First-principles data

Task: estimate the r²SCAN result for the monoclinic TaTiGe2Si2(100) surface (space group C2, #5) (4.3 Å thick film).
Answer: density of states within about 0.2 eV of the Fermi level 0.434 states/eV per atom

Q: What does GGA-PBE give for trigonal NbTiBa2S6 (space group P-3m1, #164)?
A: The density of states within about 0.2 eV of the Fermi level is 0.110 states/eV per atom.